First-principles data

We ran r2SCAN on hexagonal CeSn intermetallic [P63/mmc, no. 194] and found that its mean Fermi velocity is 0.319 10⁵ m/s.
We ran r²SCAN-L on orthorhombic LaYNiCu intermetallic [Amm2, no. 38] (remark: doubtful) and found that its mean Fermi velocity is 3.021 10⁵ m/s.
We ran r2SCAN on tetragonal Hf2FeIn intermetallic [P4/mmm, no. 123] (remark: doubtful) and found that its mean Fermi velocity is 2.785 10⁵ m/s.
When tetragonal MgZr2Ti intermetallic [P4/mmm, no. 123] is calculated with HSE06 (remark: doubtful), the mean Fermi velocity is 3.208 10⁵ m/s.
We ran HSE06 on hexagonal HfPo [P63/mmc, no. 194] (remark: doubtful) and found that its mean Fermi velocity is 4.459 10⁵ m/s.
We ran PBEsol on tetragonal CaPb intermetallic [P4/mmm, no. 123] (remark: doubtful) and found that its mean Fermi velocity is 9.240 10⁵ m/s.
When rhombohedral vanadium thallium fluoride VTlF2 [R-3m, no. 166] is calculated with r²SCAN+D3(BJ)-ATM (remark: doubtful), the mean Fermi velocity is 9.531 10⁵ m/s.
We ran r²SCAN+D3(BJ)-ATM on cubic MoAl intermetallic [Fd-3m, no. 227] (remark: doubtful) and found that its mean Fermi velocity is 4.625 10⁵ m/s.
When rhombohedral potassium erbium telluride KErTe2 [R-3m, no. 166] is calculated with BEEF-vdW, the mean Fermi velocity is 0.547 10⁵ m/s, the spin polarisation near the Fermi level is -87.19 % and the largest spin moment on one atom is 2.597 μB.
We ran WC on Zr2PdGa [P4/mmm] (remark: doubtful) and found that its mean Fermi velocity is 3.795 10⁵ m/s.
We ran r2SCAN on trigonal manganese nickel selenide MnNiSe2 [P-3m1, no. 164] and found that its mean Fermi velocity is 1.870 10⁵ m/s, its spin polarisation near the Fermi level is -45.79 % and its largest spin moment on one atom is 4.612 μB.
We ran PBEsol on tetragonal RuPt3 intermetallic [P4/mmm, no. 123] and found that its mean Fermi velocity is 4.026 10⁵ m/s.